Simulation summary

GaAlSb₂ (P-4m2), Ag_Ga, an ordered alloy, with the pure elements as reservoirs by rev-vdW-DF2 with HSE06 band edges (remark: not checked against measurements) → formation energy with Fermi level in mid gap 1.58 eV, most stable charge with Fermi level in mid gap -2 e
zinc-blende GaAs (F-43m), As on Ga's site next to Ga on As's site, charge -1, spin 1/2, about C3v symmetry, nucleus: Ga with 4 As at 2.44 to 2.46 Å, 2.46 Å from the atom with the most spin, mean of 6 alike by PBEsol on HSE06 geometries (remark: this charge is never the stable one) → net spin on the atom (in its Voronoi cell) 0.017 electrons